Computed values

H_i near the Si₃N₄/GaN interface, both polar faces of GaN (3.7 Å into GaN, measured from its Ga-face (0001) junction with Si₃N₄ (interface 1), N coordination 1 at defect charge +1, Ga coordination 2 at defect charge -1) was studied in HSE (remark: one site in one model; its depth differs with its charge; this method missed its lab check; includes rebonding), where its 1D configuration coordinate offset ΔQ, charge states +1/-1 equals 7.0 amu^½ Å.

Within HSE, interstitial W in zinc-blende GaAs (F-43m) (net spin 3 μB at charge +3 and 2 μB at charge +2) is found to have a mass-weighted lattice relaxation ΔQ between the +3 and +2 charge states of 2.37 amu^½ Å and a largest atomic displacement between the +3 and +2 charge states of 0.11 Å.